{"formula": "β-Ga₂O₃", "sg": "C2/m", "case": "carbon-vacancy pair (CO–VO), O sites: CN = 4 to Ga, d_avg = 2.01 Å, and CN = 3 to Ga, d_avg = 1.87 Å, M = 1 μB (q = +3), 0 μB (q = +2)", "xc": "DFT-r2SCAN", "remark": "one charge is never the lowest (negative U); the pair isn't bound at some charges; the host also self-traps holes; such energies were too low in their lab check", "vertical photoionization energy (hole release from charge +3) [eV]": 1.55}